Calculations on an O atom (bonded to 3 Rh of the surface) of reacted H2O2 (split into O (on Rh) and H2O (on Rh)) on bare Rh(111) (coverage 1.01 per nm²) with r²SCAN+rVV10 (remark: other products may be lower) yield a shortest bond length O-Rh (to the surface) of 1.97 Å, a longest bond length O-Rh (to the surface) of 1.98 Å and a height above the adsorbate-free surface's top heavy atom of 1.3 Å.